Within PBE0@PBE, a sheet of ZrSn3S8 (-1.5% uniaxial strain in its plane, at right angles to a shortest lattice vector) is found to have an electron affinity of 5.20 eV.

Bi2NbO6 (Pbca) was studied in DFT (PBEsol), where its density of states within about 0.4 eV of the Fermi level equals 0.427 states/eV per atom.